Calculated properties

| Formula | Symmetry | System | Functional | Remark | Volume [Å³/atom] |
|---|---|---|---|---|---|
| Sc2S | I4/mmm | - | optB86b-vdW | - | 17 |
| VReP2 | P-3m1 | - | PET-OMat-S (machine-learned potential) | - | 14 |
| POFCl2 | P2_1/c | at 6 GPa | rVV10 | - | 17 |
| rhodium aluminide | R-3m | - | TM | - | 13 |
| Ti2ZnN MAX phase | - | -1.2% uniaxial strain along [1-100] | DFT-PBEsol | - | 13 |
| SrAl2P2 | R-3m | - | DFT-HSE06 | - | 23 |
| Ag2CdSiSTe3 | Cm | - | TM | - | 28 |
| Sr3Ga4 | Immm | - | r2SCAN+SOC | - | 29 |
| HfSn2 | I4/mcm | - | optPBE-vdW | - | 26 |
| Ga2Te5 | I4/m | - | DFT-PBEsol | - | 30 |
| CsLiZrF6 | P312 | - | DFT (LDA) | - | 17 |
| Ta2PtAl3 | R-3m | - | rVV10 | - | 16 |
| CsRbLiSb | P21/m | - | SevenNet-l3i5+D3(BJ) (machine-learned potential) | doubtful: it relaxed to a cell whose proportions differ from the given one's by over 8% | 39 |
| CoNi4Al5 | P4/mmm | - | DFT-HSE06 | - | 12 |
| Ga2Al2PAs3 | Amm2 | - | DFT (LDA) | - | 22 |
| ZrW2MoSi8 | Pmmm | - | r2SCAN+D3(BJ) | - | 14 |